Simulation summary

When the (100) surface of MgAg2GeTe4 in I-42m (9.5 Å film) is calculated with HSE06, the electron affinity (EA) is 4.77 eV.